Mn3Si3O10 in C2/c
functional: r2SCAN+U
11 component of the elastic stiffness tensor in Voigt notation: 149 GPa
12 component of the elastic stiffness tensor in Voigt notation: 40.2 GPa
13 component of the elastic stiffness tensor in Voigt notation: 62.7 GPa
22 component of the elastic stiffness tensor in Voigt notation: 148 GPa
23 component of the elastic stiffness tensor in Voigt notation: 60.0 GPa
33 component of the elastic stiffness tensor in Voigt notation: 211 GPa

CaMoO3 in P-1
functional: r2SCAN+U
45 component of the elastic stiffness tensor in Voigt notation: 0.3 GPa
46 component of the elastic stiffness tensor in Voigt notation: -3.5 GPa
56 component of the elastic stiffness tensor in Voigt notation: 1.8 GPa

AuNa<sub>4</sub>Tl in No. 69
functional: r²SCAN
11 component of the elastic stiffness tensor in Voigt notation: 51.6 GPa
12 component of the elastic stiffness tensor in Voigt notation: 14.9 GPa
13 component of the elastic stiffness tensor in Voigt notation: 9.3 GPa
22 component of the elastic stiffness tensor in Voigt notation: 32.5 GPa
23 component of the elastic stiffness tensor in Voigt notation: 6.3 GPa
33 component of the elastic stiffness tensor in Voigt notation: 48.2 GPa

Al<sub>2</sub>GePd<sub>8</sub> in No. 12
functional: r²SCAN
44 component of the elastic stiffness tensor in Voigt notation: 51.2 GPa
55 component of the elastic stiffness tensor in Voigt notation: 27.7 GPa
66 component of the elastic stiffness tensor in Voigt notation: 44.7 GPa
15 component of the elastic stiffness tensor in Voigt notation: -17.4 GPa
25 component of the elastic stiffness tensor in Voigt notation: 11.2 GPa
35 component of the elastic stiffness tensor in Voigt notation: 2.7 GPa

C-type CrP3O9 in Cc
functional: r2SCAN+U
11 component of the elastic stiffness tensor in Voigt notation: 147 GPa
12 component of the elastic stiffness tensor in Voigt notation: 40.0 GPa
13 component of the elastic stiffness tensor in Voigt notation: 20.9 GPa
22 component of the elastic stiffness tensor in Voigt notation: 127 GPa
23 component of the elastic stiffness tensor in Voigt notation: 35.4 GPa
33 component of the elastic stiffness tensor in Voigt notation: 108 GPa

Bi5O7(NO3) in P21/c
functional: r²SCAN
11 component of the elastic stiffness tensor in Voigt notation: 62.1 GPa
12 component of the elastic stiffness tensor in Voigt notation: 20.3 GPa
13 component of the elastic stiffness tensor in Voigt notation: 19.5 GPa
22 component of the elastic stiffness tensor in Voigt notation: 59.5 GPa
23 component of the elastic stiffness tensor in Voigt notation: 22.4 GPa
33 component of the elastic stiffness tensor in Voigt notation: 76.4 GPa

BaInRhZn<sub>2</sub> in No. 123
functional: r²SCAN
11 component of the elastic stiffness tensor in Voigt notation: 153 GPa
12 component of the elastic stiffness tensor in Voigt notation: 20.0 GPa
13 component of the elastic stiffness tensor in Voigt notation: 11.7 GPa
33 component of the elastic stiffness tensor in Voigt notation: 202 GPa
44 component of the elastic stiffness tensor in Voigt notation: 8.6 GPa
66 component of the elastic stiffness tensor in Voigt notation: 22.8 GPa

Cl<sub>5</sub>Dy<sub>3</sub>S<sub>2</sub> in No. 62
functional: r²SCAN
11 component of the elastic stiffness tensor in Voigt notation: 115 GPa
12 component of the elastic stiffness tensor in Voigt notation: 36.2 GPa
13 component of the elastic stiffness tensor in Voigt notation: 47.7 GPa
22 component of the elastic stiffness tensor in Voigt notation: 68.7 GPa
23 component of the elastic stiffness tensor in Voigt notation: 35.3 GPa
33 component of the elastic stiffness tensor in Voigt notation: 88.6 GPa

PSbSnZn in No. 9
functional: r2SCAN+rVV10
11 component of the elastic stiffness tensor in Voigt notation: 113 GPa
12 component of the elastic stiffness tensor in Voigt notation: 25.0 GPa
13 component of the elastic stiffness tensor in Voigt notation: 46.2 GPa
22 component of the elastic stiffness tensor in Voigt notation: 112 GPa
23 component of the elastic stiffness tensor in Voigt notation: 46.2 GPa
33 component of the elastic stiffness tensor in Voigt notation: 92.2 GPa

NZr<sub>2</sub> in No. 141
functional: r²SCAN
11 component of the elastic stiffness tensor in Voigt notation: 312 GPa
12 component of the elastic stiffness tensor in Voigt notation: 133 GPa
13 component of the elastic stiffness tensor in Voigt notation: 94.3 GPa
33 component of the elastic stiffness tensor in Voigt notation: 269 GPa
44 component of the elastic stiffness tensor in Voigt notation: 105 GPa
66 component of the elastic stiffness tensor in Voigt notation: 68.2 GPa

AuIn<sub>2</sub>La<sub>8</sub> in No. 12
functional: r²SCAN
46 component of the elastic stiffness tensor in Voigt notation: -0.2 GPa

CoGaSc<sub>2</sub> in No. 225
functional: r²SCAN
11 component of the elastic stiffness tensor in Voigt notation: 143 GPa
12 component of the elastic stiffness tensor in Voigt notation: 67.2 GPa
44 component of the elastic stiffness tensor in Voigt notation: 76.9 GPa

Ag<sub>6</sub>InMg in No. 38
functional: r²SCAN
11 component of the elastic stiffness tensor in Voigt notation: 156 GPa
12 component of the elastic stiffness tensor in Voigt notation: 58.6 GPa
13 component of the elastic stiffness tensor in Voigt notation: 62.5 GPa
22 component of the elastic stiffness tensor in Voigt notation: 136 GPa
23 component of the elastic stiffness tensor in Voigt notation: 84.7 GPa
33 component of the elastic stiffness tensor in Voigt notation: 117 GPa

C<sub>28</sub>H<sub>34</sub> in No. 2
functional: r2SCAN+rVV10
45 component of the elastic stiffness tensor in Voigt notation: 5.7 GPa
46 component of the elastic stiffness tensor in Voigt notation: 5.5 GPa
56 component of the elastic stiffness tensor in Voigt notation: 3.3 GPa

C12H8CuN4O2 in P21
functional: r2SCAN+rVV10
44 component of the elastic stiffness tensor in Voigt notation: 7.0 GPa
55 component of the elastic stiffness tensor in Voigt notation: 11.6 GPa
66 component of the elastic stiffness tensor in Voigt notation: 9.1 GPa
15 component of the elastic stiffness tensor in Voigt notation: -8.0 GPa
25 component of the elastic stiffness tensor in Voigt notation: 0.5 GPa
35 component of the elastic stiffness tensor in Voigt notation: -21.3 GPa

Ba<sub>2</sub>Cu<sub>2</sub>F<sub>12</sub>Rh in No. 2
functional: r²SCAN
44 component of the elastic stiffness tensor in Voigt notation: 30.7 GPa
55 component of the elastic stiffness tensor in Voigt notation: 34.8 GPa
66 component of the elastic stiffness tensor in Voigt notation: 24.5 GPa
14 component of the elastic stiffness tensor in Voigt notation: -1.4 GPa
15 component of the elastic stiffness tensor in Voigt notation: 8.7 GPa
16 component of the elastic stiffness tensor in Voigt notation: 2.2 GPa

BiRuSe in No. 14
functional: r²SCAN
46 component of the elastic stiffness tensor in Voigt notation: -20.0 GPa

La2Pd3CuGe4 in P-4m2
functional: r²SCAN
11 component of the elastic stiffness tensor in Voigt notation: 179 GPa
12 component of the elastic stiffness tensor in Voigt notation: 61.2 GPa
13 component of the elastic stiffness tensor in Voigt notation: 96.2 GPa
33 component of the elastic stiffness tensor in Voigt notation: 157 GPa
44 component of the elastic stiffness tensor in Voigt notation: 51.0 GPa
66 component of the elastic stiffness tensor in Voigt notation: 30.4 GPa

B<sub>4</sub>RhYb in No. 55
functional: r²SCAN
44 component of the elastic stiffness tensor in Voigt notation: 138 GPa
55 component of the elastic stiffness tensor in Voigt notation: 145 GPa
66 component of the elastic stiffness tensor in Voigt notation: 202 GPa

F<sub>2</sub>Mg<sub>3</sub>O<sub>4</sub>Si in No. 62
functional: r²SCAN
11 component of the elastic stiffness tensor in Voigt notation: 216 GPa
12 component of the elastic stiffness tensor in Voigt notation: 65.9 GPa
13 component of the elastic stiffness tensor in Voigt notation: 67.1 GPa
22 component of the elastic stiffness tensor in Voigt notation: 214 GPa
23 component of the elastic stiffness tensor in Voigt notation: 73.9 GPa
33 component of the elastic stiffness tensor in Voigt notation: 260 GPa

C<sub>3</sub>Hf<sub>2</sub>W<sub>2</sub> in No. 12
functional: r²SCAN
44 component of the elastic stiffness tensor in Voigt notation: 139 GPa
55 component of the elastic stiffness tensor in Voigt notation: 65.7 GPa
66 component of the elastic stiffness tensor in Voigt notation: 201 GPa
15 component of the elastic stiffness tensor in Voigt notation: 75.5 GPa
25 component of the elastic stiffness tensor in Voigt notation: 11.1 GPa
35 component of the elastic stiffness tensor in Voigt notation: 54.8 GPa

Ba<sub>3</sub>Mn<sub>3</sub>N<sub>5</sub> in No. 2
functional: r²SCAN
11 component of the elastic stiffness tensor in Voigt notation: 106 GPa
12 component of the elastic stiffness tensor in Voigt notation: 44.4 GPa
13 component of the elastic stiffness tensor in Voigt notation: 55.5 GPa
22 component of the elastic stiffness tensor in Voigt notation: 129 GPa
23 component of the elastic stiffness tensor in Voigt notation: 62.3 GPa
33 component of the elastic stiffness tensor in Voigt notation: 138 GPa

Mg<sub>2</sub>Mn<sub>3</sub>S<sub>8</sub>Ti in No. 12
functional: r²SCAN
11 component of the elastic stiffness tensor in Voigt notation: 110 GPa
12 component of the elastic stiffness tensor in Voigt notation: 55.1 GPa
13 component of the elastic stiffness tensor in Voigt notation: 44.1 GPa
22 component of the elastic stiffness tensor in Voigt notation: 115 GPa
23 component of the elastic stiffness tensor in Voigt notation: 51.0 GPa
33 component of the elastic stiffness tensor in Voigt notation: 121 GPa

CuMo<sub>3</sub>NPt in No. 198
functional: r²SCAN
11 component of the elastic stiffness tensor in Voigt notation: 466 GPa
12 component of the elastic stiffness tensor in Voigt notation: 207 GPa
44 component of the elastic stiffness tensor in Voigt notation: 144 GPa